Simulation summary

r²SCAN+rVV10 gives triclinic Cl6 Cs1 Li1 Pb2 (#1) a hole mass 6° off [1$\bar{1}$1] of 0.38 m_0, a hole mass 19° off [10$\bar{1}$] of 0.90 m_0 and an effective mass of holes at 23° to the b-axis of 1.2 m_0.
r²SCAN+rVV10 gives monoclinic B2 H11 Li1 N2 (#14) an enthalpy of formation of -0.38 eV atom⁻¹.
DFT-r2SCAN gives orthorhombic Al1 Rh1 Ru1 Y2 (#44) a nearest-neighbour bond length d(Ru–Al) of 2.50 Å, a nearest-neighbour bond length d(Rh–Al) of 2.53 Å and a nearest-neighbour bond length d(Y–Rh) of 2.95 Å.
DFT-r2SCAN gives Zr2B (R-3m) an atomic volume of 17.0 Å3/atom.
DFT-r2SCAN predicts that hexagonal B7 Co12 Hf2 (#174) has an enthalpy of formation of -0.30 eV atom⁻¹.
DFT-r2SCAN gives LaMg4In15 (P4/mmm) a bandwidth of hyperbolic dispersion of 0.00 eV and a mean imaginary part of the interband dielectric function from 800 to 2500 nm of 92.
r²SCAN+rVV10 predicts that orthorhombic As1 Br4 Rb1 (#63) has a calculated band gap of 0.72 eV.
DFT-r2SCAN gives orthorhombic Co2 Ni1 Rh3 (#65) a net spin moment of 1.31 μB/atom.
DFT-r2SCAN predicts that tetragonal Al1 B2 Ni5 Sc2 (#127) has a modulus of the aluminum nuclear quadrupole coupling e²Qq/h of 3.39 MHz, a frequency of the uppermost Al NQR line of 1.02 MHz, a V$_{zz}$ at the B nucleus of -0.24 ×10²¹ V/m², a quadrupole asymmetry parameter for boron of 0.77, a modulus of the boron nuclear quadrupole coupling e²Qq/h of 0.240 MHz and a frequency of the uppermost B NQR line of 0.131 MHz.
DFT-r2SCAN gives cubic Au1 Hf6 Sn1 (#200) a Hf 5d orbital occupancy per atom of 3.1, an occupied Hf 5d band center relative to the Fermi level of -1.57 eV, an Au 5d orbital occupancy per atom of 9.4, an occupied Au 5d band center relative to the Fermi level of -5.20 eV, a Sn 5s orbital occupancy per atom of 1.2 and an occupied Sn 5s band center relative to the Fermi level of -8.44 eV.
DFT-HSE06 gives elpasolite Cs2KAlF6 (Fm-3m) a calculated band gap of 9.21 eV.
DFT-r2SCAN predicts that tetragonal Ge3 Mn1 Rh4 Y2 (#115) (remark: metallic, and in good metals electrons carry most of the heat) has a B/G ratio of 3.47, a v$_{l}$ of 4.98 km/s, a transverse sound velocity of 2.27 km/s, a Debye velocity of 2.56 km/s, a Debye characteristic temperature of 294 K and a minimum phonon thermal conductivity of 0.79 W/(m K).
r²SCAN+rVV10 gives triclinic C$_{20}$H$_{13}$Cl$_{2}$N$_{3}$ (#2) a C 2p orbital occupancy per atom of 2.8, a centre of gravity of the occupied C 2p states with respect to the top of the valence band of -5.05 eV, a H 1s orbital occupancy per atom of 0.7, a centre of gravity of the occupied H 1s states with respect to the top of the valence band of -6.05 eV, a N 2p orbital occupancy per atom of 3.4 and a centre of gravity of the occupied N 2p states with respect to the top of the valence band of -4.55 eV.
DFT-r2SCAN predicts that monoclinic Ni2 Pt2 Rh5 (#12) has a density of states at the Fermi energy of 1.06 per eV per atom.
DFT-HSE06 gives Na2DyMoO4(PO4) (Ibca) (remark: 4f levels left out) a calculated band gap of 5.76 eV.
r²SCAN+rVV10 gives InRhF6 (C2/m) an average partial charge on indium by Bader partitioning of 2.22 e, an average partial charge on rhodium by Bader partitioning of 1.71 e and an average partial charge on fluorine by Bader partitioning of -0.66 e.
r²SCAN+U gives Li3MgNi3O8 (P1) an energy above hull (E$_{hull}$) of 73 meV/atom and a D$_{calc}$ of 4.35 g/cm3.
DFT-r2SCAN gives Ca2Au3Ga5 (Ibam) a CIE L* of 82, a CIELAB a* (+ red, − green) of -2, a yellowness (b*) of 7 and a CIELAB chroma C* of 7.
DFT-r2SCAN gives Y3Ru2Ge (P4/mmm) an elastic stiffness constant C$_{11}$ of 175 GPa, an elastic stiffness constant C$_{12}$ of 74.3 GPa, an elastic stiffness constant C$_{13}$ of 74.2 GPa, an elastic stiffness constant C$_{33}$ of 144 GPa, an elastic stiffness constant C$_{44}$ of 44.8 GPa and an elastic stiffness constant C$_{66}$ of 46.6 GPa.
DFT-HSE06 predicts that rhombohedral Co1 Cu1 S2 (#166) has a calculated band gap of 1.32 eV.
DFT-r2SCAN gives monoclinic Ac3 Mn2 N6 Pu1 (#12) a net spin moment of 0.00 μB/atom.
DFT-r2SCAN predicts that SrFe$_{4}$As$_{12}$ skutterudite has a net spin moment of 0.00 μB/atom.
DFT-HSE06 gives monoclinic Ag6 S1 Se2 (#15) a calculated band gap of 1.38 eV.
DFT-r2SCAN predicts that CaCu6Al5 (Fddd) has a nearest-neighbour bond length d(Cu–Al) of 2.48 Å, a first-neighbor distance r(Cu–Cu) of 2.50 Å and a nearest-neighbour bond length d(Ca–Cu) of 3.13 Å.
DFT-r2SCAN gives tetragonal Ag1 Pd6 Zn1 (#123) an average partial charge on palladium by Bader partitioning of -0.13 e, an average partial charge on silver by Bader partitioning of 0.16 e and an average partial charge on zinc by Bader partitioning of 0.59 e.
r²SCAN+rVV10 predicts that trigonal Ba1 Br6 Na1 Y1 (#163) has an electron effective mass of 3.60 m_0.
DFT-HSE06 predicts that triclinic In3 Na7 Se8 (#2) has a calculated direct gap E$_{g}$^dir of 2.10 eV and a calculated band gap with SOC of 2.04 eV.
DFT-HSE06 predicts that rhombohedral Hf3 N8 Ta1 Y3 (#166) has a calculated band gap with SOC of 0.00 eV.
DFT-r2SCAN predicts that ScPt2Au (I-4m2) has an enthalpy of formation of -0.91 eV atom⁻¹.
DFT-r2SCAN gives Y2Ta4Ga3N3 (C2/c) a free-carrier plasma frequency of 2.67 eV, a root mean square (RMS) electron velocity on the Fermi surface of 3.65 ×10⁵ m/s, a product of resistivity and mean free path of 26.7 ×10⁻¹⁶ Ω m², a ħω_p,min of 2.13 eV, a max. plasma freq. of 3.07 eV and a resistivity × MFP along the best axis of 21.4 ×10⁻¹⁶ Ω m².
DFT-r2SCAN predicts that La2Ag4In5 (Immm) has an elastic stiffness constant C$_{44}$ of 28.8 GPa, an elastic stiffness constant C$_{55}$ of 34.8 GPa and an elastic stiffness constant C$_{66}$ of 10.8 GPa.
r²SCAN+rVV10 gives monoclinic Ho3 N1 Te3 (#14) a conduction-band density-of-states effective mass of 1.5 m_0, a CB effective density of states at 300 K of 4.7e+19 cm^-3, a gap to the next-higher conduction band of 0.05 eV, a hole mass of 0.44 m_0, a valence-band density-of-states effective mass of 0.51 m_0 and an effective density of states in the valence band at 300 K of 9.2e+18 cm^-3.